amorphous SiO2 with 4.1 OH/nm², band of the symmetric Si-O stretch of OH bonded to Si (mixed with the Si-O stretch of OH bonded to Si; one mode per cell), simulation cell of 1.5 nm²
functional: r2SCAN+rVV10
remark: not checked against measurements; one small patch, and a learned potential made the glass
out-of-plane IR intensity per cell: 31 km/mol